Y2Se3 in C2/m, no. 12 (biaxially strained by +3% in the (001) plane, cell otherwise fixed) was studied in HSE06, where its computed band gap E_g equals 2.2 eV.
Within HSE06+D3(BJ), Sb4S3SeTe2 in R3m, no. 160 ([11-20]–[1-100] shear strain: +1.8%) is found to have a computed band gap E_g of 0.3 eV.
CaPd3B in P4mm, no. 99 was studied in optPBE-vdW, where its computed band gap E_g equals 0.0 eV.
Within HISS, MnNi5 in Cmmm is found to have a computed band gap E_g of 0.0 eV.
Within HSE06+D3(BJ), TaWS2Se2 in P3m1, no. 156 (biaxial ε_∥ = +3%, (0001) plane) is found to have a computed band gap E_g of 0.0 eV.
Within HSE06, NaCl-type InSe (+2% axial strain in the [001] direction) is found to have a computed band gap E_g of 0.0 eV. In the lab, unstrained InSe (phase not stated) shows a band gap of 1.3 eV (298 K, direct, bulk).
Within vdW-DF-cx, V2AlC MAX phase in P63/mmc, no. 194 is found to have a computed band gap E_g of 0.0 eV. Measurements on it find a band gap of 0 eV (MAX phase, a metal, no gap).
Ca2Al3GaTe8 in Pm, no. 6 was studied in GW (G0W0 from r2SCAN), where its computed band gap E_g equals 2.1 eV.
B2 NiAl in Pm-3m (+4.5% shear strain between [001] and [110]) was studied in HSE06, where its computed band gap E_g equals 0.0 eV. Experimentally, unstrained NiAl (CsCl structure, Pm-3m) has a band gap of 0 eV (metallic, no gap).
Within HSE06, NbTiGeSi3 in C2, no. 5 (using the HfTiGeSi3 cell parameters) is found to have a computed band gap E_g of 0.0 eV.
Be3ZnSeTe3 in Pm, no. 6 was studied in PBEsol, where its computed band gap E_g equals 1.4 eV.
Within PBEsol, Sn2AsTe in R-3m, no. 166 is found to have a computed band gap E_g of 0.0 eV.
Within PBEsol, Ni2Ga2Al in P-3m1, no. 164 (biaxial ε_∥ = +0.5%, (0001) plane) is found to have a computed band gap E_g of 0.0 eV.
Within GW (G0W0 from r2SCAN), LiYPdSi in F-43m is found to have a computed band gap E_g of 0.9 eV.
Within DD-r2SCANH, BaSrMgP2 in Cm, no. 8 is found to have a computed band gap E_g of 2.1 eV.
ZrTa2CN2 in I4mm, no. 107 was studied in PBEsol, where its computed band gap E_g equals 0.0 eV.